Calculated properties

Calculations on tetragonal MnFePtNi9 (#99) with PBEsol (remark: doubtful: it includes the strain energy of another functional's geometry) yield a ΔH_mix relative to Fe2PtNi9 (P4/mmm) and Mn2PtNi9 (P4/mmm) of -0.657 meV/atom.